| formula | space group | system | functional | remark | result |
|---|---|---|---|---|---|
| one F atom on free-standing graphene with a six-atom hole (one ring) | - | where it lands | r²SCAN+rVV10 | - | distance from the centre plane of the sheet 0.01 Å; net Bader charge of fluorine -0.66 e; F magnetic moment integrated in the PAW sphere 0.04 μB; nearest-neighbor distance from guest F to sheet C 1.35 Å; maximum displacement of the membrane atoms 0.02 Å; net magnetic moment 1 μB |
| rutile stannic oxide | - | complex of gallium substituting for tin and niobium substituting for tin, charge +1, spin 1/2, about Cs symmetry, nucleus: Sn with 6 O at 2.06 to 2.07 Å, 4.67 Å from the atom with the most spin | DD-PBE0 on HSE06 geometries | the isotropic part lacks core polarization | ¹¹⁹Sn isotropic hyperfine parameter 12.9 MHz; A_dip(¹¹⁹Sn) (A∥ = A_iso + 2A_dip) 0.37 MHz |
| ligand-dissociation step Ru(cyclo[CCHCHCHCH])(CH₃)(CO)₂* ⟶ Ru(CH₃)(CO)₂* + cyclo[CCHCHCHCH]* at the Ru(0001) surface | - | - | harmonic transition-state theory on RPBE//rev-vdW-DF2 | a ligand is bound by another atom than usual; an adsorbate's ring lies on the surface, and has nearly left its metal | log10 of the rate constant of the forward reaction in s⁻¹ at 200 °C 2.2; log10 of the rate constant of the forward reaction in s⁻¹ at 300 °C 4.0; log10 of the rate constant of the forward reaction in s⁻¹ at 400 °C 5.4 |
| amorphous In-Ga oxide (In:Ga = 3:1) | - | In atom (neighbours O at 2.07, 2.09, 2.27 and 2.31 Å; H at 1.80 Å; nearest metal In at 3.09 Å; 1.8 Å from the defect) at interstitial H (charge -1; as H on metal; nearest metals In at 1.8 Å, In at 2.0 Å, Ga at 2.9 Å, In at 3.1 Å and In at 3.3 Å) | r2SCAN meta-GGA | such values missed their lab check, which had only other elements; a learned potential made the glass; usually not the lowest form at this charge | C_Q(¹¹⁵In) -275 MHz; electric field gradient asymmetry parameter 0.71 |
| V_Al near the interfaces of Si₃N₄ on polar-terminated Al₀.₂₅Ga₀.₇₅N | - | 5.8 Å into the Al0.25Ga0.75N from interface 1, the metal face, (0001), of Al0.25Ga0.75N against Si3N4, at a site bonded to 4 N | HISS | one site in one model; the same calculation in HSE06 missed its lab check | 0/-1 CTL relative to the Al₀.₂₅Ga₀.₇₅N VBM 1.85 eV; -1/-2 CTL relative to the Al₀.₂₅Ga₀.₇₅N VBM 2.15 eV |
| bare InP(110) | - | N atom (in C2H6N; bonded to 2 C, and to In of the surface) of the adsorbed product of the step Ti(NMe2)4 → Ti(NMe2)3* + NMe2*, coverage 0.68 per nm² | PBEsol ΔSCF on r²SCAN+rVV10 geometries | not checked against measurements; the product may have lower forms | shift in nitrogen 1s binding energy from that of nitrogen bonded to 2 C and Ti in gaseous tetrakis(dimethylamino)titanium -0.97 eV |
| SiH₃SiH₂* dissociation to SiH₃* and SiH₂* on Si-precovered, Si-terminated Mo₃Si(110) (14.8 added atoms/nm²) | - | 1.35 nm² cell | harmonic transition-state theory on r²SCAN+rVV10//rev-vdW-DF2 | the same calculation in rev-vdW-DF2 missed its lab check on clean surfaces' barriers; the surface itself rearranges; an adsorbed state may be short-lived; the layer has a lower arrangement that the search missed | log10 k_b (s⁻¹ per site, unit coverages) at 300 °C 0.4 |
| baddeleyite-type hafnium dioxide | - | complex of carbon substituting for oxygen and lanthanum substituting for hafnium, charge -1, on the O site with 4 Hf at 2.14 to 2.25 Å, atom: C with 1 O at 1.58 Å, 3 Hf at 2.09 to 2.34 Å and 1 La at 2.45 Å, part of the defect | PBEsol ΔSCF on r²SCAN geometries | such values missed their lab check | C 1s core-level binding energy shift relative to interstitial C in charge state +4 -9.06 eV |
| hafnon (hafnium orthosilicate) | - | zinc substituting for hafnium, charge -1, spin 1/2, about Cs symmetry, nucleus: O with 1 Si at 1.67 Å and 1 Hf at 2.16 Å, with the most spin | PBEsol on HSE06 geometries | this charge is never the stable one | isotropic hyperfine interaction with the oxygen-17 nucleus -21.4 MHz; ¹⁷O dipolar hyperfine coupling T (A∥ = a_iso + 2T) -73.6 MHz; nuclear quadrupole coupling constant of ¹⁷O -7.19 MHz; Voronoi spin population of the atom 0.482 electrons |
| hexagonal La₂O₃(0001) hydroxylated to 10.0 OH/nm² | - | reaction O-H* + O-ZrCl3* → (O)2ZrCl2* + HCl (later ligand exchange; following O-H* + ZrCl4 → O-ZrCl3* + HCl; the grafted Zr is bonded to one O and two OH of the surface), 1.20 nm² cell | HSE06-D3(BJ)//r²SCAN+rVV10 | not checked against measurements; may be largely strain; other bonds change too | energy of reaction to the separated products 2.40 eV; ΔE(ads. products), pre-desorption reaction energy 1.51 eV; energy of desorption of the gaseous product 0.89 eV |
| reaction Rh(Me-amd)(CO)2* → Rh(Me-amd)(CO)* + CO* on Rh(111) precovered with 15.9 Zn per nm² | - | 1.57 nm² cell, Me-amd: N,N'-dimethylacetamidinate | harmonic transition-state theory on rev-vdW-DF2 | this method missed its lab check on clean surfaces' barriers; the barrier may be too high, as the path starts above the reactants' lowest state; may be too fast, as any rise to the separated fragments isn't counted | log10 of the rate constant of the forward reaction in s⁻¹ at 200 °C 3.8; log10 of the rate constant of the forward reaction in s⁻¹ at 300 °C 5.4; log10 of the rate constant of the forward reaction in s⁻¹ at 400 °C 6.6; log10 of the reaction probability per gas-surface collision at 300 °C -2.3 |
| wurtzite beryllia | P6₃mc | chromium interstitial | HSE06 hybrid DFT | a lower state may be missing; less sure for a partly filled d or f shell; the host's gap may be too narrow; the guest may have taken a host atom's site; this method missed its lab check | (+/−) charge transition level above the VBM 6.88 eV; (+/−) charge transition level below the CBM 2.69 eV; (−/2−) charge transition level above the VBM 8.08 eV; (−/2−) charge transition level below the CBM 1.48 eV; (2−/3−) charge transition level above the VBM 8.88 eV; (2−/3−) charge transition level below the CBM 0.69 eV |
| Si-site C near the boundary between SiO₂ and polar-face 4H-SiC | - | 5.2 Å into the amorphous SiO2 from interface 2, the C face, (000-1), of 4H-SiC against SiO2, at a site bonded to 4 O | HSE06 hybrid DFT | one site in one model; one charge is only metastable; this method missed its lab check; includes rebonding | optical transition level for charge -1 → 0 above E_V of 4H-SiC 0.54 eV; lattice relaxation energy following the vertical -1 → 0 transition 4.85 eV; total mass-weighted displacement, 0/-1 10.3 amu^½ Å |
| amorphous gallium zinc oxide with an atomic Ga:Zn ratio of 1:5 | - | Ga atom (bonded to 4 O; 3.16 Å from the defect) at an O vacancy holding one H (charge -1; as H on metal; the missing O was bonded to 1 Ga and 3 Zn; nearest metals Ga at 1.6 Å, Zn at 1.8 Å, Zn at 2.1 Å, Zn at 2.7 Å and Ga at 3.2 Å) | r2SCAN meta-GGA | not checked against measurements; a learned potential made the glass; metals trap two of the electrons, and in HSE06 such forms are almost never as stable as charge +1; without the cell's charged background, about 0.2 eV higher per unit of positive charge; with the core hole its sign may differ | Ga 1s binding energy shift in the initial-state approximation, relative to the Ga mean in the pristine film -0.27 eV; defect-induced initial-state shift in the Ga 1s binding energy of the same atom 0.02 eV |
| TiSi₂(111) surface reaction SiH₃N(CH₃)₂* → SiH₂N(CH₃)₂* + H* (C54 structure, Si-terminated slab, 10.3 at./nm² of preadsorbed Cl) | - | 1.36 nm² cell | RPBE//rev-vdW-DF2 | the layer has a lower arrangement that the search missed; the surface itself rearranges; counts from the reactant's rearranged layer; the top may be too high, as its layer is in a higher form than the reactant's; may include a further rebuilding of the surface; it binds differently on the clean surface | transition-state energy relative to that on the clean surface, both referenced to the gas phase 2.70 eV |
| reaction Ir(hfac)(CO)2(g) + 5 NH3(g) → Ir(s) + 2 CO2(g) + 5 HCN(g) + 5/2 H2(g) + 6 HF(g) | - | hfac: hexafluoroacetylacetonate | optB88-vdW//rev-vdW-DF2 | this method missed its lab check, putting depositions too far uphill | electronic energy change of the reaction, ΔE 5.62 eV; Gibbs free energy change at 200 °C for gaseous reactants and products each at 1 bar -2.14 eV; Gibbs free energy change at 300 °C for gaseous reactants and products each at 1 bar -3.52 eV; Gibbs free energy change at 400 °C for gaseous reactants and products each at 1 bar -4.91 eV |
| hexagonal HfB₂ (hafnium diboride) | P6/mmm | H at a vacancy trap on the B sublattice, H next to 1 B | r2SCAN meta-GGA | - | minimum H-B distance 1.26 Å; H–vacancy distance (vacancy on the nearest ideal B site) 0.66 Å |
| amorphous indium zinc oxide with an atomic In:Zn ratio of 5:1 | - | O atom (bonded to 4 In; 2.71 Å from the defect) at interstitial H (charge -1; as a hydroxyl; nearest metals In at 2.4 Å, In at 2.7 Å, In at 2.8 Å, In at 2.8 Å and Zn at 3.2 Å) | HSE06 on r²SCAN geometries | such values missed their lab check; a learned potential made the glass; it may ionize in a larger cell; metals trap two of the electrons, and in HSE06 such forms are almost never as stable as charge +1; includes a lasting rearrangement of the glass | ¹⁷O quadrupolar coupling constant C_Q -1.77 MHz |
| CuAu-type In₀.₅Ga₀.₅As | - | complex of tin substituting for indium and a gallium vacancy, an ordered alloy, in its lowest form at each charge | DD-r²SCAN | not checked against measurements | (−/2−) charge transition level above the VBM 0.34 eV; ∂(ε(-1/-2) − E_VBM)/∂P -8 meV/GPa; pressure coefficient of the depth of the (-1/-2) charge transition level below the conduction band edge 107 meV/GPa |
| GaN (gallium(III) nitride) | - | complex of manganese substituting for gallium and scandium substituting for gallium, charge +2, spin 1, about Cs symmetry, nucleus: Sc with 4 N at 2.04 to 2.14 Å, part of the defect, 3.18 Å from the atom with the most spin | HSE06 hybrid DFT | transition-metal guests' couplings missed their lab check | ⁴⁵Sc hyperfine tensor eigenvalue closest to zero 7.24 MHz; middle-magnitude principal ⁴⁵Sc HFCC 8.48 MHz; largest-magnitude principal ⁴⁵Sc HFCC 10.3 MHz; ⁴⁵Sc hyperfine A_iso (core-polarization term) -0.55 MHz |
| the reaction SiH4* → SiH3* + H* on Si-terminated NbSi2(10-12) precovered with 16.9 Nb per nm² | - | 1.53 nm² cell | harmonic transition-state theory on RPBE//rev-vdW-DF2 | the surface itself rearranges; the layer rearranges into a lower form than its reference; an adsorbed state may be short-lived; it may split as it lands; counts from the reactant's rearranged layer; the layer is metastable | log10 of the rate constant of the forward reaction in s⁻¹ at 200 °C 12.9; log10 of the rate constant of the forward reaction in s⁻¹ at 300 °C 12.9; log10 of the rate constant of the forward reaction in s⁻¹ at 400 °C 12.9 |
| a Ge vacancy near the interface of GeO2 on Ge(001) | - | 5.1 Å into the Ge from interface 1, at a site bonded to 4 Ge | TASK | one site in one model; a nearby site is lower; a lower state of another sort isn't counted; not converged with the cell's size; the same calculation in HSE06 missed its lab check | effective electron correlation energy, U_eff, of the defect in charge state -3 0.25 eV |
| the reactant complex of the gas-phase ligand exchange PtF6 + In(CH3)3 → Pt(CH3)F5 + In(CH3)2F | - | triplet | ωB97M-V//ωB97X-D3(BJ) | not checked against measurements; strong spin-orbit coupling is left out | 298 K enthalpy referenced to the isolated reactants -433.7 kJ mol⁻¹ |
| GaAs (gallium(III) arsenide) | - | complex of silicon substituting for gallium and a gallium vacancy, charge 0, Cs symmetry, local vibrational mode: the highest of 3 | r2SCAN meta-GGA | the ground state's spin is unsure | harmonic wavenumber ν̃ 375 cm^-1; harmonic wavenumber for a supercell of 64 lattice sites with single-k-point sampling 373 cm^-1; harmonic frequency with the defect's ²⁸Si replaced by ³⁰Si 365 cm^-1 |